At the DD-RSH-CAM level, cubic strontium fluoride (strained +4.5% in shear between [001] and [110]) shows a theoretical band gap of 12.90 eV.
At the HISS level, ReNb₂ZrS₈ (space group P3m1) (-1.6% (0001) biaxial strain) shows a theoretical band gap of 0.00 eV.
At the ωB97X level, Al₅GaP₃As₃ (space group P3m1) shows a theoretical band gap of 6.54 eV.
At the r2SCAN meta-GGA level, Al₂Pt₃La (space group P6/mmm) (strained +4.5% in shear between [0001] and [11-20]) shows a theoretical band gap of 0.00 eV.
According to DD-r²SCANH, ScAs3S6 (space group R3m) has a theoretical band gap of 1.34 eV.
At the HSE06 hybrid DFT level, MgPtLa₂N (space group P4/mmm) shows a theoretical band gap of 0.00 eV.
According to DSH, β-gallium(II) sulfide (strained +3.6% in shear between [1-100] and [0001]) has a theoretical band gap of 2.90 eV. When unstrained GaS (P63/mmc) is measured, the band gap is 2.4 eV (approximate).
According to HSE06 hybrid DFT, SnCuNa₂Cl₆ (space group R3) has a theoretical band gap of 0.00 eV.